| Crystal | System | Functional | Remark | Result |
|---|---|---|---|---|
| amorphous WO₃, OH coverage 4.1 nm⁻² (native WOx model) | reaction O-H* + Hf(NMe2)4 → O-Hf(NMe2)3* + HNMe2 (with further changes of bonds; Hf(NMe2)4 = tetrakis(dimethylamido)hafnium), 10 Pa gas pressure, 1.46 nm² cell | transition-state theory on r2SCAN+rVV10 | this method missed its lab check on sticking probabilities; an upper limit; from a constrained structure, not a true saddle; includes a surface proton's move; one patch of a glass that a learned potential made; other bonds change too; with estimated vibrations | lg(r_net / s⁻¹) per site, competing pathways excluded, T = 150 °C 3.6; lg(r_net / s⁻¹) per site, competing pathways excluded, T = 250 °C 4.0; lg(r_net / s⁻¹) per site, competing pathways excluded, T = 350 °C 3.3; lg(r_net / s⁻¹) per site, competing pathways excluded, T = 450 °C 2.2 |
| amorphous SiO2 with 4.1 OH per nm² | reaction RuCpEt(CO)2 → Ru(C5H5)Et(CO)* + CO (RuCpEt(CO)2 = dicarbonyl(cyclopentadienyl)(ethyl)ruthenium), 1.45 nm² cell, gas at 10 Pa | transition-state theory on ωB97M-V//r2SCAN+rVV10 | r2SCAN+rVV10 missed its lab check on sticking probabilities; one patch of a glass that a learned potential made; the slab has a lower form; with estimated vibrations | lg(r_net / s⁻¹) per site, competing pathways excluded, T = 150 °C -14.2; lg(r_net / s⁻¹) per site, competing pathways excluded, T = 250 °C -11.7; lg(r_net / s⁻¹) per site, competing pathways excluded, T = 350 °C -10.0; lg(r_net / s⁻¹) per site, competing pathways excluded, T = 450 °C -8.7 |
| amorphous HfO2 with 6.7 OH per nm² | reaction O-[C6H11]* + MoO2Cl2 → O-MoOCl2(O[C6H11])* at a full inhibitor layer of 3-hexyne (bound by hexyne + H* → C6H11*; 2.5 per nm²), 1.19 nm² cell, gas at 10 Pa | transition-state theory on optB88-vdW//r2SCAN+rVV10 | not checked against measurements; from a constrained structure, not a true saddle; one patch of a glass that a learned potential made; with estimated vibrations | lg(r_net / s⁻¹) per site, competing pathways excluded, T = 250 °C -9.3; lg(r_net / s⁻¹) per site, competing pathways excluded, T = 400 °C -7.4; lg(r_net / s⁻¹) per site, competing pathways excluded, T = 550 °C -6.6 |
| clean TiN(100) surface | reaction HfCpCl3 → C5H4Cl3Hf* + H* (by C-H scission, with the H going to the surface's N; HfCpCl3 = trichloro(cyclopentadienyl)hafnium), 10 Pa gas pressure, 1.16 nm² cell | transition-state theory on r2SCAN+rVV10 | this method missed its lab check on sticking probabilities; the product can fall back, so it assumes a further step that takes 1 s; with estimated vibrations | lg(r_net / s⁻¹) per site, competing pathways excluded, T = 150 °C -10.3; lg(r_net / s⁻¹) per site, competing pathways excluded, T = 250 °C -8.1; lg(r_net / s⁻¹) per site, competing pathways excluded, T = 350 °C -6.7; lg(r_net / s⁻¹) per site, competing pathways excluded, T = 450 °C -5.6 |
| Ru(0001) (clean surface) | reaction Ru(EtCp)2 → C14H17Ru* + H* (by C-H scission; Ru(EtCp)2 = bis(ethylcyclopentadienyl)ruthenium) at a full inhibitor layer of diethyl sulfide (bound by Et2S → C2H5S* + C2H5*; 2.5 per nm²), 10 Pa gas pressure, 1.57 nm² cell | transition-state theory on rev-vdW-DF2//r2SCAN+rVV10 | not checked against measurements; an unconfirmed saddle; assumes that the H is carried off; the inhibitors move aside, over an unknown barrier; with estimated vibrations | lg(r_net / s⁻¹) per site, competing pathways excluded, T = 150 °C -8.9; lg(r_net / s⁻¹) per site, competing pathways excluded, T = 250 °C -7.5; lg(r_net / s⁻¹) per site, competing pathways excluded, T = 350 °C -6.5 |
| amorphous Al₂O₃ surface bearing 7.2 OH groups per nm² | reaction CF3C2H4SH → C3H4F3S* + H* (by S-H scission), 10 Pa gas pressure, 1.11 nm² cell | transition-state theory on HSE06-D3(BJ)//r2SCAN+rVV10 | r2SCAN+rVV10 missed its lab check on sticking probabilities; a lower path may exist; one patch of a glass that a learned potential made; the product can fall back, so it assumes a further step that takes 1 s; the slab has a lower form; with estimated vibrations | lg(r_net / s⁻¹) per site, competing pathways excluded, T = 150 °C -9.6; lg(r_net / s⁻¹) per site, competing pathways excluded, T = 250 °C -10.6; lg(r_net / s⁻¹) per site, competing pathways excluded, T = 350 °C -11.3; lg(r_net / s⁻¹) per site, competing pathways excluded, T = 450 °C -11.8 |
| Cu(111) (clean surface) | reaction SiH2(NEt2)2 → SiH(NEt2)2* + H* (SiH2(NEt2)2 = bis(diethylamino)silane), 10 Pa gas pressure, 1.48 nm² cell | transition-state theory on rev-vdW-DF2//r2SCAN+rVV10 | this method missed its lab check on sticking probabilities; assumes that the H is carried off | lg(r_net / s⁻¹) per site, competing pathways excluded, T = 150 °C 4.3; lg(r_net / s⁻¹) per site, competing pathways excluded, T = 250 °C 4.2; lg(r_net / s⁻¹) per site, competing pathways excluded, T = 350 °C 4.2; lg(r_net / s⁻¹) per site, competing pathways excluded, T = 450 °C 4.1 |
| bare TiSi₂ (C54) (001) | reaction [C6H6N]* + MoO2Cl2 → Cl* + [C6H6N]MoO2Cl* at a full inhibitor layer of aniline (bound by aniline → C6H6N* + H*; 4.5 per nm²), 10 Pa gas pressure, 1.57 nm² cell | transition-state theory on r2SCAN+rVV10 | not checked against measurements; from a constrained structure, not a true saddle; the slab has a lower form; the top may be a constrained point on the way into the layer; with estimated vibrations | lg(r_net / s⁻¹) per site, competing pathways excluded, T = 250 °C -8.4; lg(r_net / s⁻¹) per site, competing pathways excluded, T = 400 °C -6.7; lg(r_net / s⁻¹) per site, competing pathways excluded, T = 550 °C -5.5 |
| AlN(0001) with three NH₂ and one NH₃ per four surface Al atoms | reaction N-H* + MoO2Br2 → N-MoO2Br* + HBr, 10 Pa gas pressure, 1.00 nm² cell | transition-state theory on HSE06-D3(BJ)//r2SCAN+rVV10 | r2SCAN+rVV10 missed its lab check on sticking probabilities; includes a surface proton's move; the adsorbed by-product has given its proton to another atom; the polar slab has an unscreened field | lg(r_net / s⁻¹) per site, competing pathways excluded, T = 150 °C 2.7; lg(r_net / s⁻¹) per site, competing pathways excluded, T = 250 °C 2.3; lg(r_net / s⁻¹) per site, competing pathways excluded, T = 350 °C 1.9; lg(r_net / s⁻¹) per site, competing pathways excluded, T = 450 °C 1.6 |
| amorphous Si₃N₄ film surface with NH₂ and NH site densities of 4.3 and 4.3 nm⁻², respectively | reaction N-H* + Hf(NMe2)4 → N-Hf(NMe2)3* + HNMe2 (Hf(NMe2)4 = tetrakis(dimethylamido)hafnium) at a full inhibitor layer of 1,2,4-triazole (bound by triazole + NH2* → C2H2N3* + NH3; 3.4 per nm²), 10 Pa gas pressure, 1.16 nm² cell | transition-state theory on ωB97M-V//r2SCAN+rVV10 | not checked against measurements; its edge-sharing tetrahedra may be unusually reactive; no saddle was found; one patch of a glass that a learned potential made; the products lie above the transition state; the slab has a lower form; with estimated vibrations | lg(r_net / s⁻¹) per site, competing pathways excluded, T = 150 °C -3.8; lg(r_net / s⁻¹) per site, competing pathways excluded, T = 250 °C -4.3; lg(r_net / s⁻¹) per site, competing pathways excluded, T = 350 °C -4.6 |
| Si(100)(2×1) saturated with one OH/H pair per dimer (all OH on one side of the row) | reaction O-[C3H9Si]* + Ru(EtCp)2 → O-Ru(EtCp)* + [C3H9Si]EtCp (Ru(EtCp)2 = bis(ethylcyclopentadienyl)ruthenium) at a full inhibitor layer of (dimethylamino)trimethylsilane (bound by SiMe3(NMe2) + H* → SiC3H9* + C2H7N; 3.4 per nm²), 10 Pa gas pressure, 1.18 nm² cell | transition-state theory on r2SCAN+rVV10 | not checked against measurements; crowded by its periodic images; from a constrained structure, not a true saddle; the final products' energy is unknown; with estimated vibrations | lg(r_net / s⁻¹) per site, competing pathways excluded, T = 150 °C -77.8; lg(r_net / s⁻¹) per site, competing pathways excluded, T = 250 °C -63.6; lg(r_net / s⁻¹) per site, competing pathways excluded, T = 350 °C -53.9 |
| OH-covered Cu₂O(100) (5.6 bridging OH per nm²), a model for native Cu oxide | reaction Hf(OtBu)4 → Hf(OtBu)3* + OtBu* (with further changes of bonds; Hf(OtBu)4 = tetrakis(tert-butoxo)hafnium), 10 Pa gas pressure, 1.43 nm² cell | transition-state theory on r2SCAN+rVV10 | this method missed its lab check on sticking probabilities; crowded by its periodic images; includes a rearrangement of the surface; other bonds change too; the product can fall back, so it assumes a further step that takes 1 s; with estimated vibrations | lg(r_net / s⁻¹) per site, competing pathways excluded, T = 150 °C -1.0; lg(r_net / s⁻¹) per site, competing pathways excluded, T = 250 °C -4.5; lg(r_net / s⁻¹) per site, competing pathways excluded, T = 350 °C -6.9; lg(r_net / s⁻¹) per site, competing pathways excluded, T = 450 °C -8.6 |
| W(110) (clean surface) | reaction Hf(NEtMe)4 → Hf(NEtMe)3* + NEtMe* (Hf(NEtMe)4 = tetrakis(ethylmethylamido)hafnium), 10 Pa gas pressure, 1.13 nm² cell | transition-state theory on optB88-vdW//r2SCAN+rVV10 | r2SCAN+rVV10 missed its lab check on sticking probabilities; crowded by its periodic images; the product can fall back, so it assumes a further step that takes 1 s; with estimated vibrations | lg(r_net / s⁻¹) per site, competing pathways excluded, T = 150 °C 2.5; lg(r_net / s⁻¹) per site, competing pathways excluded, T = 250 °C 2.0; lg(r_net / s⁻¹) per site, competing pathways excluded, T = 350 °C 1.6; lg(r_net / s⁻¹) per site, competing pathways excluded, T = 450 °C 1.4 |
| hydroxylated m-ZrO₂(-111) with 4.5 × 10¹⁴ bridging OH/cm² | reaction OH* + EtOH → OEt* + H2O (EtOH = ethanol), 10 Pa gas pressure, 1.33 nm² cell | transition-state theory on ωB97M-V//r2SCAN+rVV10 | r2SCAN+rVV10 missed its lab check on sticking probabilities; an upper limit; includes a rearrangement of the surface; no saddle was found | lg(r_net / s⁻¹) per site, competing pathways excluded, T = 150 °C 4.5; lg(r_net / s⁻¹) per site, competing pathways excluded, T = 250 °C 4.5; lg(r_net / s⁻¹) per site, competing pathways excluded, T = 350 °C 4.4; lg(r_net / s⁻¹) per site, competing pathways excluded, T = 450 °C 4.3 |